Calculated properties

## NiHfO3 (R-3), spins ferromagnetic
PBE+U results
largest spin moment on one atom: 1.811 μB

## tetragonal tungsten disilicide, -1.6% biaxial strain in the (001) plane
PBE+SOC results
density of states within about 0.2 eV of the Fermi level: 0.099 states/eV per atom

## CdBeSSe (Cm, No. 8)
GGA-PBE results
mean electron effective mass: 0.20 electron masses

## ordered Ag2S0.5Te0.5 (R-3m, No. 166)
GGA-PBE results
formation energy: 0.0 eV per atom

## Hf2ZrGeO8 (P2/m, No. 10)
HSE results
calculated smallest direct gap: 4.325 eV

## WS3 (tungsten trisulphide) (Pm-3m, No. 221), at 4 GPa
GGA-PBEsol results
density: 4.826 g/cm³
mean distance to the nearest neighbour: 2.292 Å
shortest distance from W to another atom: 2.292 Å

## ordered Ge0.5Sn0.5SSe, 2D sheet, -2.4% biaxial strain in its plane
GGA-PBEsol results
ionization potential: 5.5 eV

## GeBi2S2Te2, 2D sheet, +3.2% uniaxial strain in its plane, at right angles to a shortest lattice vector
r²SCAN results
remark: doubtful
ionization potential: 5.8 eV